| compound | functional | shortest bond from adsorbate Al to surface Ru [Å] | shortest bond from adsorbate Al to surface Al [Å] | shortest bond from adsorbate Cl to surface Ru [Å] | Al-C bond length within the adsorbate [Å] | C-H bond length within the adsorbate [Å] | Al-Cl bond length within the adsorbate [Å] |
|---|---|---|---|---|---|---|---|
| Al(CH3)Cl adsorbed on RuAl(110) exposing both Al and Ru atoms | rev-vdW-DF2 | 2.45 | 2.94 | 2.53 | 1.97 | 1.10 | 2.27 |